First-principles data

r2SCAN run on CaIrSi (space group P4/nmm) finished: EFG V_zz (Ca) = -1.14 ×10²¹ V/m², quadrupole asymmetry parameter for calcium = 0.00, abs(C_Q) for Ca = 1.12 MHz, highest-frequency Ca NQR line = 0.240 MHz, EFG V_zz (Si) = -0.49 ×10²¹ V/m², quadrupole asymmetry parameter for silicon = 0.00
r2SCAN run on Y₃ZrPd₁₂ (space group P4/mmm, No. 123) finished: EFG V_zz (Zr) = -0.62 ×10²¹ V/m², quadrupole asymmetry parameter for zirconium = 0.00, abs(C_Q) for Zr = 2.62 MHz, highest-frequency Zr NQR line = 0.787 MHz
r²SCAN+rVV10 run on K₃Mn₂USe₆ (space group C2/m, No. 12) finished: EFG V_zz (Mn) = 0.65 ×10²¹ V/m², quadrupole asymmetry parameter for manganese = 0.02, abs(C_Q) for Mn = 5.17 MHz, highest-frequency Mn NQR line = 1.55 MHz
r2SCAN run on CaLaIr (space group Pnma, No. 62) finished: EFG V_zz (Ca) = 0.97 ×10²¹ V/m², quadrupole asymmetry parameter for calcium = 0.93, abs(C_Q) for Ca = 0.959 MHz, highest-frequency Ca NQR line = 0.186 MHz, EFG V_zz (La) = -6.30 ×10²¹ V/m², quadrupole asymmetry parameter for lanthanum = 0.89
r²SCAN+rVV10 run on C2H3O3PPb (space group R-3) finished: EFG V_zz (Pb) = -20.9 ×10²¹ V/m², quadrupole asymmetry parameter for lead = 0.30, EFG V_zz (P) = 0.99 ×10²¹ V/m², quadrupole asymmetry parameter for phosphorus = 0.28
r2SCAN run on Sc₃Mg₃IrGe₂ (space group P-62m, No. 189) finished: EFG V_zz (Sc) = 0.98 ×10²¹ V/m², quadrupole asymmetry parameter for scandium = 0.74, abs(C_Q) for Sc = 5.23 MHz, highest-frequency Sc NQR line = 1.06 MHz, EFG V_zz (Mg) = 1.03 ×10²¹ V/m², quadrupole asymmetry parameter for magnesium = 0.47
r²SCAN+rVV10 run on C₂₂H₁₆F₆O₂S₂ (space group P-1, No. 2) finished: EFG V_zz (O) = 17.8 ×10²¹ V/m², quadrupole asymmetry parameter for oxygen = 0.67, abs(C_Q) for O = 11.0 MHz, highest-frequency O NQR line = 3.08 MHz, EFG V_zz (S) = -28.2 ×10²¹ V/m², quadrupole asymmetry parameter for sulfur = 0.63
r2SCAN run on MgB12C2 (space group Imma) finished: EFG V_zz (Mg) = 1.06 ×10²¹ V/m², quadrupole asymmetry parameter for magnesium = 0.52, abs(C_Q) for Mg = 5.08 MHz, highest-frequency Mg NQR line = 1.45 MHz, EFG V_zz (C) = 2.60 ×10²¹ V/m², quadrupole asymmetry parameter for carbon = 0.02
r2SCAN run on MgTiO₃ (magnesium titanate) (space group P-1, No. 2) finished: EFG V_zz (Mg) = -1.15 ×10²¹ V/m², quadrupole asymmetry parameter for magnesium = 0.88, abs(C_Q) for Mg = 5.56 MHz, highest-frequency Mg NQR line = 1.50 MHz, EFG V_zz (Ti) = 3.30 ×10²¹ V/m², quadrupole asymmetry parameter for titanium = 0.73
r2SCAN run on SrRh₄Sn₆ (space group I-42m, No. 121) finished: EFG V_zz (Sr) = 8.30 ×10²¹ V/m², quadrupole asymmetry parameter for strontium = 0.00, abs(C_Q) for Sr = 61.2 MHz, highest-frequency Sr NQR line = 10.2 MHz, EFG V_zz (Rh) = -4.92 ×10²¹ V/m², quadrupole asymmetry parameter for rhodium = 0.62
r2SCAN run on RhZn3 (space group Pm-3m) finished: EFG V_zz (Rh) = 0.00 ×10²¹ V/m², EFG V_zz (Zn) = 4.16 ×10²¹ V/m², quadrupole asymmetry parameter for zinc = 0.00, abs(C_Q) for Zn = 12.3 MHz, highest-frequency Zn NQR line = 3.68 MHz
r²SCAN+rVV10 run on Cs4CuO2 (space group C2/m) finished: EFG V_zz (Cu) = -11.4 ×10²¹ V/m², quadrupole asymmetry parameter for copper = 0.06, abs(C_Q) for Cu = 60.6 MHz, highest-frequency Cu NQR line = 30.3 MHz, EFG V_zz (O) = 5.66 ×10²¹ V/m², quadrupole asymmetry parameter for oxygen = 0.09
r2SCAN run on W₂Mn₃Si (space group P6₃/mmc, No. 194) finished: EFG V_zz (W) = -8.59 ×10²¹ V/m², quadrupole asymmetry parameter for tungsten = 0.00, EFG V_zz (Mn) = -2.62 ×10²¹ V/m², quadrupole asymmetry parameter for manganese = 0.20, abs(C_Q) for Mn = 20.9 MHz, highest-frequency Mn NQR line = 6.22 MHz
r2SCAN run on Hf₄Ni₃Al₁₆ (space group P4/mmm, No. 123) finished: EFG V_zz (Hf) = 7.93 ×10²¹ V/m², quadrupole asymmetry parameter for hafnium = 0.33, abs(C_Q) for Hf = 646 MHz, highest-frequency Hf NQR line = 137 MHz
r²SCAN+rVV10 run on BaSrNiGa (space group R3m, No. 160) finished: EFG V_zz (Ba) = -9.47 ×10²¹ V/m², quadrupole asymmetry parameter for barium = 0.00, abs(C_Q) for Ba = 54.1 MHz, highest-frequency Ba NQR line = 27.0 MHz, EFG V_zz (Sr) = -1.73 ×10²¹ V/m², quadrupole asymmetry parameter for strontium = 0.00
r2SCAN run on TiAg₃ (space group P4/nmm, No. 129) finished: EFG V_zz (Ti) = -0.05 ×10²¹ V/m², quadrupole asymmetry parameter for titanium = 0.00, abs(C_Q) for Ti = 0.275 MHz, highest-frequency Ti NQR line = 0.059 MHz
r2SCAN run on Sc₃Sb₂S (space group P-3m1, No. 164) finished: EFG V_zz (Sb) = -0.89 ×10²¹ V/m², quadrupole asymmetry parameter for antimony = 0.00, abs(C_Q) for Sb = 11.7 MHz, highest-frequency Sb NQR line = 3.52 MHz, EFG V_zz (S) = -2.53 ×10²¹ V/m², quadrupole asymmetry parameter for sulfur = 0.00
r2SCAN run on SrEuZn2O2S2 (space group P3m1) finished: EFG V_zz (Sr) = 9.35 ×10²¹ V/m², quadrupole asymmetry parameter for strontium = 0.00, abs(C_Q) for Sr = 69.0 MHz, highest-frequency Sr NQR line = 11.5 MHz, EFG V_zz (Eu) = 19.1 ×10²¹ V/m², quadrupole asymmetry parameter for europium = 0.00
r2SCAN run on Sc₅Co₂Ga (space group I4/mcm, No. 140) finished: EFG V_zz (Co) = -5.65 ×10²¹ V/m², quadrupole asymmetry parameter for cobalt = 0.17, abs(C_Q) for Co = 57.4 MHz, highest-frequency Co NQR line = 12.3 MHz, EFG V_zz (Ga) = 0.39 ×10²¹ V/m², quadrupole asymmetry parameter for gallium = 0.65
r2SCAN run on La₄IrGe (space group C2/c, No. 15) finished: EFG V_zz (Ge) = 7.22 ×10²¹ V/m², quadrupole asymmetry parameter for germanium = 0.41, abs(C_Q) for Ge = 34.2 MHz, highest-frequency Ge NQR line = 5.62 MHz
r2SCAN run on CaMg₇Al₅ (space group Imm2, No. 44) finished: EFG V_zz (Ca) = -0.75 ×10²¹ V/m², quadrupole asymmetry parameter for calcium = 0.43, abs(C_Q) for Ca = 0.737 MHz, highest-frequency Ca NQR line = 0.155 MHz
r2SCAN run on La₂Rh₄Ga₃Al (space group P-4m2, No. 115) finished: EFG V_zz (La) = -0.69 ×10²¹ V/m², quadrupole asymmetry parameter for lanthanum = 0.66, abs(C_Q) for La = 3.42 MHz, highest-frequency La NQR line = 0.700 MHz, EFG V_zz (Al) = -0.30 ×10²¹ V/m², quadrupole asymmetry parameter for aluminum = 0.00
r²SCAN+rVV10 run on La₆Sb₂AsSe₃ (space group C2/m, No. 12) finished: EFG V_zz (Sb) = 1.52 ×10²¹ V/m², quadrupole asymmetry parameter for antimony = 0.10, abs(C_Q) for Sb = 20.0 MHz, highest-frequency Sb NQR line = 5.99 MHz, EFG V_zz (As) = 1.30 ×10²¹ V/m², quadrupole asymmetry parameter for arsenic = 0.25
r2SCAN run on BaPtAuIn (space group R3m, No. 160) finished: EFG V_zz (Ba) = -11.1 ×10²¹ V/m², quadrupole asymmetry parameter for barium = 0.00, abs(C_Q) for Ba = 63.3 MHz, highest-frequency Ba NQR line = 31.7 MHz, EFG V_zz (In) = 19.9 ×10²¹ V/m², quadrupole asymmetry parameter for indium = 0.00